Computed values

| Formula | Symmetry | System | Method | Density of states within about 0.4 eV of the Fermi level [states/eV per atom] | Spin polarisation near the Fermi level [%] | Net spin moment of the cell [μB] | Largest spin moment on one atom [μB] |
|---|---|---|---|---|---|---|---|
| L12 Fe₃Ga | - | mercury at the gallium position, 12.5% Hg | r²SCAN+rVV10 | 0.498 | -48.94 | 58.99 | 2.651 |
| CoNi₂Cu₃Al₆ | Cmmm | cadmium at the aluminum position (8-fold site), 16.7% Cd | DFT (r2SCAN) | 0.298 | -2.59 | 0.487 | 0.584 |